| Formula | Symmetry | Case | Theory | Remark | Result |
|---|---|---|---|---|---|
| GaSn2Sb | I-42d | (001) surface | RPBE | relaxed again to a volume 10% larger than its try's | DFT (RPBE) adsorption energy for O* 0.15 eV; CO adsorption energy (RPBE) -0.20 eV; ΔE(*O) − ΔE(*CO) (GGA-RPBE) 0.35 eV |
| (101)-oriented monoclinic Hf$_{6}$Cd$_{4}$Tl$_{2}$N$_{3}$ surface | #12 | slab: large | RPBE | - | DFT (RPBE) adsorption energy for O* -1.92 eV |
| Pt3Si | Cmcm | (151) surface | RPBE | - | DFT (RPBE) adsorption energy for O* 0.61 eV |
| (001)-oriented tetragonal NiPd$_{2}$Au$_{2}$ surface | #139 | slab: large | RPBE | - | DFT (RPBE) adsorption energy for O* 2.92 eV; OOH adsorption energy (RPBE) 4.55 eV; ΔE(*O) − ΔE(*OOH) (GGA-RPBE) -1.63 eV |